Tl₆Se₂S (space group R3̄) by HSE06+D3 → HSE06 bulk modulus 24 GPa, shear modulus calculated with the HSE06 hybrid functional 12 GPa, E (HSE06) 31 GPa, average acoustic velocity 1.3 km/s, G_min 4.1 GPa